Computed values

| formula | symmetry | case | theory | remark | surface energy [J/m²] |
|---|---|---|---|---|---|
| CuNiBa2(11-20) slab | R3m | 4.3 Å thin film | HISS | doubtful: it includes the strain energy of another functional's geometry | 0.4 |
| Al2Ag2La(100) slab | I4/mmm | 6.7 Å thin film | SOGGA | doubtful: it includes the strain energy of another functional's geometry | 1.3 |
| ordered In0.75Al0.25Sb(11-20) slab | P3m1 | 11.3 Å thin film | r2SCAN+rVV10 | - | 0.5 |
| Al5CoRu4(101) slab | P4/mmm | 11.6 Å thin film | DFT-PBEsol | - | 2.9 |
| Ru6ZrHf5(010) slab | Cmmm | 13.6 Å thin film | DFT-PBEsol | - | 2.5 |
| Al2Pt2LaMg(11-20) slab | P-3m1 | 8.8 Å thin film | DFT (r2SCAN) | - | 1.3 |
| SnGaAu3(010) slab | P21/m | 6.3 Å thin film | PET-MAD-S 1.6 (machine-learned potential) | - | 0.8 |
| Sn2Ru2Mg(100) slab | P4/mbm | 3.7 Å thin film | MACE-MPA-0 (machine-learned potential) | - | 1.3 |
| InHfSc2(110) slab | P4/mmm | 4.6 Å thin film | HSE03+SOC | doubtful: it includes the strain energy of another functional's geometry | 1.2 |
| LiKS(100) slab | P4/nmm | 17.1 Å thin film | BLYP | doubtful: it includes the strain energy of another functional's geometry | 0.3 |
| AlGa2Ca4(0001) slab | R-3m | 16.7 Å thin film | MS0 | doubtful: it includes the strain energy of another functional's geometry | 0.4 |
| TaIr8 | I4/mmm | (110) surface, 11.6 Å film | DFT (r2SCAN) | - | 3.0 |
| NiTa2O6 | P42/mnm | (001) surface, 13.5 Å film | DFT-PBEsol | - | 2.5 |
| Zn4CdSeTe4(100) slab | Imm2 | 6.4 Å thin film | BEEF-vdW | doubtful: it includes the strain energy of another functional's geometry | 0.3 |
| In3AgRh2La3(10-10) slab | P-62m | 13.1 Å thin film | DFT-PBEsol | - | 1.1 |
| Hf2Zr3N4 | P-3m1 | (10-11) surface, 8.2 Å film | DFT (r2SCAN) | - | 2.2 |